With DFT (r2SCAN), we obtain for tetragonal caesium germanium iodide (space group P4/mbm) a shortest Cs nearest-neighbor distance of 4.133 Å.